[ωB97M-V/SMD//B3LYP-D4] the first transition state in the aqueous cleavage of the Ti-O bond of Ti(OH)F2-OTi(OH)3 (a cluster model of TiO2) by HF with H3O⁺, 3 further explicit waters, etchant at 1 mol/L, its parts already together, a path on which the metal first binds the new group; at this point: Ti-F forms and H transfer: Ti-O WBO (bond to leaving group) = 0.91, central Ti atomic charge (IAO) = 1.58 e, net atomic charge of the leaving O from IAO population analysis = -0.66 e, Ti-F WBO (bond being formed) = 0.03
[PBEsol ΔSCF on r2SCAN+rVV10 geometries] amorphous Al2O3 bearing 7.2 OH groups per square nanometer, C atom (bonded to O and 3 C; one of 4 alike) of intact adsorbed Hf(OtBu)4, adsorption density 0.45 nm⁻² (remark: not checked against measurements; one small patch, and a learned potential made the glass; the surface is metastable, as it has a lower form; partly dissociated, with a bond stretched by over 18%; a bond of the surface opens): core-level C 1s binding-energy shift (relative to C bonded to O and 3 C in gaseous Hf(OtBu)4) = -0.41 eV
[HSE06 on r2SCAN geometries] amorphous indium gallium oxide with an atomic In:Ga ratio of 2:1, O atom (bonded to 3 In and 1 Ga; 3.04 Å from the defect) at interstitial H (charge +1; as a hydroxyl; nearest metals In at 2.3 Å, In at 2.5 Å, In at 2.8 Å, In at 2.8 Å and In at 2.8 Å) (remark: such values missed their lab check; a learned potential made the glass): ¹⁷O quadrupolar coupling constant C_Q = -2.67 MHz
[PBEsol on HSE06 geometries] BN (boron nitride) [F-43m], chromium substituting for boron, -1 charge state, spin-2, near-Cs symmetry: net unpaired spin on all boron atoms combined = 0.50 electrons, net unpaired spin on all chromium atoms combined = 2.97 electrons, net unpaired spin on all nitrogen atoms combined = 0.53 electrons
[LDA] rock salt AlN with B on 16.7% of the cation sites and Lu on 16.7% of the cation sites, stress-free, one quasi-random Al32B8Lu8N48 cell (remark: the same calculation in HSE06 missed its lab check): calculated band gap (counting any defect levels) = 2.27 eV
[r2SCAN] a-In–Ga–Zn–O with cation ratio In:Ga:Zn = 1:3:6, Zn atom (neighbours O at 1.96, 1.98, 1.98 and 2.09 Å; nearest metal Zn at 2.71 Å; 2.54 Å from the defect) at an O vacancy (charge +2; the missing O was bonded to 2 Ga and 2 Zn; nearest metals Zn at 2.1 Å, Ga at 2.5 Å, Zn at 2.5 Å, Ga at 3.3 Å and Ga at 3.3 Å) (remark: such values missed their lab check; a learned potential made the glass; includes a lasting rearrangement of the glass): QCC C_Q for Zn-67 = 14.0 MHz, quadrupolar asymmetry = 0.53
[r2SCAN+rVV10] SnO2 with an amorphous structure, reaction Sn-O + H2 → Sn-H + H-O of one molecule with one Sn-O bond, for one 2.05 Å Sn–O bond chosen for its low-energy transition state, attacked Sn coordinated by 5 O, leaving O by 3 Sn, Sn–O–Sn angles 102° and 131° to that bond (remark: a learned potential made the glass; other bonds change too; reducing the cations instead may be far more favourable; the H passes by way of another atom; the attacked bond doesn't fully break): change in zero-point energy from the isolated gas molecule and empty glass to the transition state = 0.14 eV
[transition-state theory on RPBE with PBEsol's prefactor] Fe adatom on W(211) (remark: the same calculation in r2SCAN+rVV10 missed its lab check on barriers): per-path rate constant for hopping in the lowest-barrier direction at 25 °C = 7000 s⁻¹, per-path rate constant for hopping in the lowest-barrier direction at 100 °C = 380000 s⁻¹, per-path rate constant for hopping in the lowest-barrier direction at 250 °C = 3.6e+07 s⁻¹, per-path rate constant for hopping in the lowest-barrier direction at 400 °C = 4.5e+08 s⁻¹